DFT results

crystal & space group & functional & remark & formation energy [eV/atom] \\
\hline
TiNbCu₄Al₂ & Pmm2 & r2SCAN+rVV10 & doubtful: it includes the strain energy of another functional's geometry & -0.14 \\